Simulation summary

We ran r2SCAN+D3(BJ)-ATM+SOC on the (110) face of WPt4 (space group I4/m) (13.2 Å film) and found that its DOS near E_F (about ±0.2 eV) is 0.783 states/eV per atom.
When the (001) surface of PdNi2Sn4 (space group C2/m) (5.1 Å film) is calculated with PBEsol (remark: doubtful), the DOS near E_F (about ±0.2 eV) is 0.654 states/eV per atom.
When iron chromium sulfide (FeCr2S4) (space group C2/m) is calculated with r2SCAN, the DOS near E_F (about ±0.2 eV) is 0.598 states/eV per atom.
We ran r2SCAN+D3(BJ)+SOC on the (100) face of Ta4Pt (space group I4/m) (10.6 Å film) and found that its DOS near E_F (about ±0.2 eV) is 0.741 states/eV per atom.
When the (0001) face of D019 MoIr3 (6.6 Å film) is calculated with mBEEF, the DOS near E_F (about ±0.2 eV) is 0.624 states/eV per atom.
We ran r2SCAN+rVV10 on the (11-20) face of Rh4Co (space group R-3m) (4.0 Å film) and found that its DOS near E_F (about ±0.2 eV) is 1.300 states/eV per atom, its spin polarization near the Fermi level is -2.92 % and its largest local magnetic moment (spin contribution) is 2.252 Bohr magnetons.
When the (110) face of NiCu2Zn3 (space group P4/mmm) (7.6 Å film) is calculated with vdW-DF3-opt1, the DOS near E_F (about ±0.2 eV) is 0.432 states/eV per atom.
When the (110) face of Ti2TaIr (space group P4/mmm) (6.5 Å film) is calculated with LDA, the DOS near E_F (about ±0.2 eV) is 1.247 states/eV per atom.
We ran PBEsol on a film with its surfaces parallel to the (001) planes of Ta2W3 (about 8 Å thick ({100} on the underlying cubic axes)) and found that its DOS near E_F (about ±0.2 eV) is 1.369 states/eV per atom.
We ran r2SCAN on a (110) film of TiTe4 (about 14 Å thick) and found that its DOS near E_F (about ±0.2 eV) is 0.284 states/eV per atom.
When the (110) face of MgScRhPd (space group F-43m) (4.5 Å film) is calculated with PBEsol, the DOS near E_F (about ±0.2 eV) is 0.382 states/eV per atom.
When the (010) face of Ru4Ni (space group Immm) (5.5 Å film) is calculated with r2SCAN+rVV10, the DOS near E_F (about ±0.2 eV) is 1.578 states/eV per atom.
We ran PBEsol on the (001) surface of Au3Sn2Sb (space group C2/c) (9.5 Å film) (remark: doubtful) and found that its DOS near E_F (about ±0.2 eV) is 0.383 states/eV per atom.
We ran PBEsol on Ti2GaC (space group R3m) and found that its DOS near E_F (about ±0.2 eV) is 0.322 states/eV per atom and its average Fermi velocity is 4.468 10⁵ m/s.
When the (010) face of Sr3Au2Ga4 (space group C2/m) (6.7 Å film) is calculated with HSEsol, the DOS near E_F (about ±0.2 eV) is 0.465 states/eV per atom.
When NiTa2Se6 (space group C2/m) is calculated with BEEF-vdW, the DOS near E_F (about ±0.2 eV) is 0.190 states/eV per atom.